When an O atom (bonded to 1 In, 1 Ga and 2 Zn; 2.60 Å from the defect) at an O vacancy holding two H (charge 0; as two H on metals; the missing O was bonded to 1 In and 3 Zn; nearest metals Zn at 1.9 Å, Zn at 2.1 Å, Zn at 2.3 Å, In at 2.6 Å and Zn at 3.1 Å) in amorphous oxide with a metal composition of In:Ga:Zn = 1:1:4 is calculated with LAK on r2SCAN geometries (remark: such values missed their lab check; a learned potential made the glass; the sign means little, as η is near 1), the C_Q (e²qQ/h) of ¹⁷O is 2.74 MHz. We ran r2SCAN+rVV10 on CH<sub>4</sub> adsorbed on hydroxylated m-ZrO<sub>2</sub>(-111), 4.5 bridging OH nm⁻² (intact molecule, surface coverage 0.75 nm^-2) and found that its shortest bond from adsorbate C to surface Zr is 3.19 Å and its largest change in C–H bond distance upon adsorption is 0.006 Å. We ran r2SCAN-D4//ωB97X-D3(BJ) on the gas-phase dissociation TMCTS → C4H15O4Si4 (SMILES C[Si]1O[SiH](C)O[SiH](C)O[SiH](C)O1) + H (parent molecule: 2,4,6,8-tetramethylcyclotetrasiloxane) (remark: not checked against measurements) and found that its bond dissociation energy at 0 K is 3.83 eV. We ran DFT-r2SCAN on a Zn atom (bonded to 5 O at 1.91 to 2.27 Å) in amorphous InGaZnO<sub>4</sub> quenched at 3 K/ps (sample 8, generated by quenching, no defect introduced) (remark: such values missed their lab check; a learned potential made the glass) and found that its nuclear quadrupole coupling constant C_Q of ⁶⁷Zn is 16.7 MHz and its η (EFG) is 0.42. When a shorted capacitor of polar (Pca21) Hf0.5Zr0.5O2 (001) between Pt(110) electrodes (8 cation planes thick, ordered alloy, fcc Pt strained to fit the film, abrupt single-domain model, polarization counted from cubic fluorite, at the interface that the polarization points toward) is calculated with r2SCAN+rVV10 (remark: not checked against measurements; the electrode is strained by up to 5.7%; an electrode reconstructed; the film reconstructed here), the N<sub>contacts</sub>/A for O(film)–Pt(electrode) is 5.0 per nm², the length of the shortest contact between oxygen in the film and platinum in the electrode is 2.09 Å, the mean interfacial bond length between film O and electrode Pt is 2.15 Å, the N<sub>contacts</sub>/A for Hf(film)–Pt(electrode) is 10.1 per nm², the length of the shortest contact between hafnium in the film and platinum in the electrode is 2.64 Å and the mean interfacial bond length between film Hf and electrode Pt is 2.97 Å. We ran ωB97M-V//ωB97X-D3(BJ) on the gas-phase dissociation AlH(NMe3)⁻ (in loosely held pieces) → AlH⁻ + NMe3 (remark: not checked against measurements; more diffuse functions might bind the anion more; the ion is at best metastable; a dipole-bound anion wouldn't show in this basis) and found that its dissociation energy (T = 0 K) is 0.14 eV. We ran rev-vdW-DF2 on CH<sub>2</sub>C(CH<sub>2</sub>)OH/Ir(111) and found that its q<sub>ads</sub> (Bader) is 0.06 e, its work function change upon adsorption at one adsorbate per 1.03 nm² is -0.93 eV and its harmonic ν<sub>max</sub> of the adsorbate is 3480 cm⁻¹. We ran DFT-r2SCAN on rock salt GaN with Mg on 8.33% of the cation sites and Hf on 8.33% of the cation sites (stress-free, one quasi-random Ga40Mg4Hf4N48 cell) (remark: not checked against measurements) and found that its lattice parameter a is 4.267 Å.